r²SCAN+U predicts that Cu5 Fe1 O4 in P-1 has a net moment of 0.00 μB per atom.
DFT (r2SCAN) predicts that Si1 Ti4 in Pbcm (remark: the magnetic order is undecided) has a net moment of 0.00 μB per atom.
DFT (r2SCAN) predicts that Ge2 Mo3 in P-1 has a net moment of 0.00 μB per atom.
DFT (r2SCAN) predicts that Ge2 Ni2 Sc1 in I4/mmm has a net moment of 0.00 μB per atom.
r²SCAN+rVV10 predicts that In1 Rh1 Ru1 Sb4 in P4mm has a net moment of 0.00 μB per atom.
DFT (r2SCAN) gives N2 P1 S1 Sc1 Th2 in R3m a net moment of 0.00 μB per atom.
DFT (r2SCAN) predicts that Mo2TcB2 in Cmmm has a net moment of 0.00 μB per atom.
DFT (r2SCAN) gives Ca1 H3 Ni1 in Pm-3m a net moment of 0.00 μB per atom.
r²SCAN+rVV10 predicts that Bi1 Ga2 O5 in P21/c has a net moment of 0.00 μB per atom.
r²SCAN+rVV10 gives In1 Sc1 Se4 Zn1 in P21/m a net moment of 0.00 μB per atom.
r²SCAN+rVV10 gives Bi2 Ca2 Cl1 O12 P3 in P1 a net moment of 0.00 μB per atom.
DFT (r2SCAN) gives Sb3 Sn1 Sr1 Y1 in Cmcm a net moment of 0.00 μB per atom.